DFT results

[r2SCAN+rVV10] TiI4 on unpassivated, bare Mo(110), non-dissociative adsorption, θ = 0.89 nm⁻² (remark: partly dissociated, with a bond stretched by over 18%; at best metastable, as a reacted form is lower in r2SCAN+rVV10): shortest bond from adsorbate Ti to surface Mo = 2.52 Å, shortest bond from adsorbate I to surface Mo = 2.84 Å, largest change in I-Ti bond length on adsorption = 0.469 Å